First-principles data

When Cs2KMoBrF5 (I4mm, tetragonal) (+1.5% biaxial strain in the (001) plane) is calculated with r2SCAN, the V/N is 24.1 Å³ per atom. We ran LDA on LiScO2 (I41/amd, tetragonal) and found that its V/N is 9.7 Å³ per atom.